{"formula": "low-density a-InGaZnO4 (ρ = 5.53 g/cm³)", "case": "O atom (bonded to 2 In, 1 Ga and 1 Zn; to 1 In, 1 Ga and 2 Zn without the defect; 3.09 Å from the defect) at an O vacancy holding one H (charge -1; as H on metal; the missing O was bonded to 1 In and 2 Zn; nearest metals Zn at 1.2 Å, In at 1.9 Å, Zn at 2.1 Å, Ga at 3.1 Å and Zn at 3.7 Å)", "xc": "LAK on r2SCAN geometries", "remark": "such values missed their lab check; a learned potential made the glass; metals trap two of the electrons, and in HSE06 such forms are almost never as stable as charge +1; includes a lasting rearrangement of the glass", "quadrupole coupling C_Q of ¹⁷O [MHz]": -3.54}
{"formula": "gas-phase reaction Zr(NMe2)4(py) → Zr(NMe2)4 + pyridine", "case": "py: pyridine", "xc": "r2SCAN-D4//PBE0-D3(BJ)", "remark": "not checked against measurements", "bond dissociation enthalpy at 298 K [kJ/mol]": 55.2}
{"formula": "amorphous SiO2 with 4.1 OH per nm²", "case": "reaction O-H* + Hf(MeCp)2Me(OMe) → O-Hf(MeCp)2Me* + MeOH (Hf(MeCp)2Me(OMe) = methoxo(methyl)bis(methylcyclopentadienyl)hafnium) at a full inhibitor layer of (dimethylamino)trimethylsilane (bound by SiMe3(NMe2) + H* → SiC3H9* + C2H7N; 2.8 per nm²), less one molecule per cell,, 1.45 nm² cell", "xc": "optB88-vdW//r2SCAN+rVV10", "remark": "not checked against measurements; one patch of a glass that a learned potential made; the separated products may be too high; the slab has a lower form", "reaction energy (from the separated reactants to the separated products) [eV]": 0.07}
{"formula": "aqueous reaction [BF3-OH]⁻ + HF (B-O bond cleavage)", "case": "3 more waters included explicitly, 1 mol dm⁻³ etchant, proceeds directly with no adduct", "xc": "B3LYP-D4/C-PCM", "remark": "this method missed its lab check", "Gibbs energy rise at 25 °C (between the two points that set ωB97M-V's barrier) [kJ/mol]": 116.5}
{"formula": "adsorbate-free (111) surface of CoSi2 with Si/Co/Si as its top three atomic layers", "case": "surface Si atom (bonded to 3 Co and 3 Si, and to C of the adsorbate; level with the adsorbate-free surface's top heavy atom) beside reacted CF3 (split into CF2 (on Co and Si) and F (on Si)), at a coverage of 0.91/nm²", "xc": "r2SCAN on r2SCAN+rVV10 geometries", "remark": "other products may be lower", "Bader charge of Si (ground state) [e]": 0.99, "Bader charge of Si (with the core hole, counting its charge) [e]": 0.01}
{"formula": "gas-phase reaction GaCl2(dmae) → GaCl2 + dmae", "case": "dmae: 2-dimethylaminoethoxo", "xc": "PBE0-D3(BJ)", "remark": "not checked against measurements", "bond dissociation enthalpy at 298 K [kJ/mol]": 436.2, "reaction entropy at 298 K and 1 bar [J/(mol K)]": 212}
{"formula": "the gas-phase dissociative electron attachment e⁻ + HfOF → HfF⁻ + O", "xc": "CCSD(T)//ωB97X-D3(BJ)", "remark": "not checked against measurements", "thermochemical threshold energy at 0 K [eV]": 7.09}
{"formula": "YNi2P2", "sg": "I4/mmm", "case": "r2SCAN structure", "xc": "LAK", "mean Fermi velocity [×10⁵ m/s]": 5.67}